Calculated properties

crystal, space group, method, B0 [GPa]
InSmSrSeS3, Pnma, r2SCAN+rVV10, 46